Computed values

Within PBEsol ΔSCF on r2SCAN+rVV10 geometries, a surface Cu atom (bonded to 9 Cu, and to Al of the adsorbate; level with the adsorbate-free surface's top heavy atom) beside reacted AlH3(NEtMe2) (split into C4H13AlN (on Cu) and H (on Cu)) on clean Cu(111) surface (coverage 1.14 per nm²) (remark: its lab check passed, but had no case like this; other products may be lower) is found to have a Cu 2p3/2 binding energy (referenced to the Fermi level, calibrated to one measured line) of 932.66 eV and a binding energy offset of the copper 2p3/2 photoemission peak from the substrate's own peak of -0.16 eV.